Simulation summary

Ga7Al3 (space group C2/m), (110) surface, 3.8 Å film by r²SCAN+D4 => surface energy 0.8 J/m²
orthorhombic Fe3PtPd2 (space group Pmmm), V_Pd× defect, 36-atom cell, from the pure elements by SOGGA (remark: doubtful: it includes the strain energy of another functional's geometry) => formation energy E_f 2.7 eV